Simulation summary

crystal & space group & system & theory & strain energy [meV per atom] & shearing stress (τ) [GPa] \\
\hline
PbF2 & Fm-3m & +1.5% shear strain between [110] and [001] & PBE & 0.248 & 0.302 \\